First-principles data

crystal	case	method	remark	result
T-phase (P42/nmc) Hf0.5Zr0.5O2 (112) film with 8 layers of metal ions and vacuum on both sides	indexed on a 3.6 × 3.6 × 5.2 Å cell, Hf and Zr in alternate planes, with 1 HF taken up on each face per 37 Å² cell	PBEsol on r2SCAN+rVV10 geometries	not checked against measurements; it may have no barrier to the lower form; sensitive to the arrangement of H; only metastable	absolute difference in E_vac between the top and bottom surfaces 0.10 eV
freestanding (100)-oriented monoclinic HfO2 (P21/c) thin film with a thickness of 6 cation layers	with 2 HF taken up on each face per 27 Å² cell	LDA on r2SCAN+rVV10 geometries	not checked against measurements; sensitive to the arrangement of H	absolute difference in E_vac between the top and bottom surfaces 0.00 eV
freestanding (110)-oriented rutile TiO2 (P42/mnm) film 4 cation layers thick	2×1 cell, with 2 H2O taken up on each face per 38 Å² cell	LDA on r2SCAN+rVV10 geometries	not checked against measurements; sensitive to the arrangement of H	absolute difference in E_vac between the top and bottom surfaces 0.00 eV
unsupported (10-10) nanosheet of 6 cation layers taken from the wurtzite polymorph of ZnO (P6_3mc)	2×1 cell, with 3 H2O taken up on each face per 34 Å² cell	PBEsol on r2SCAN+rVV10 geometries	not checked against measurements; some molecules are loosely bound and turn easily; sensitive to the arrangement of H	absolute difference in E_vac between the top and bottom surfaces 0.01 eV
freestanding (111)-oriented monoclinic ZrO2 (P21/c) thin film with a thickness of 5 cation layers	with 1 HCl taken up on each face per 49 Å² cell	r2SCAN on r2SCAN+rVV10 geometries	not checked against measurements; sensitive to the arrangement of H	absolute difference in E_vac between the top and bottom surfaces 0.00 eV
a free-standing (10-10) film of 6 cation layers cut from wurtzite (P63mc) GaN	2×1 cell, with 1 NH3 taken up on each face per 33 Å² cell	PBEsol on r2SCAN+rVV10 geometries	not checked against measurements; sensitive to the arrangement of H	absolute difference in E_vac between the top and bottom surfaces 0.00 eV
β-Ga2O3(010) slab in vacuum (10 cation layers, bulk space group C2/m)	indexed on a 12.2 × 3.0 × 5.8 Å cell, with 10 H2O taken up on each face per 69 Å² cell	r2SCAN+rVV10	not checked against measurements; some molecules are loosely bound and turn easily; sensitive to the arrangement of H	absolute difference in E_vac between the top and bottom surfaces 0.00 eV
unsupported ultrathin film of alpha-phase Al2O3 (corundum, R-3c) consisting of 6 cation layers parallel to (11-20)	indexed on a 4.8 × 4.8 × 13.0 Å cell, with 2 HF taken up on each face per 36 Å² cell	r2SCAN+rVV10	not checked against measurements; sensitive to the arrangement of H	absolute difference in E_vac between the top and bottom surfaces 0.00 eV; change in ionization potential relative to the bare film (from the bulk VBM, averaged over both surfaces) -0.76 eV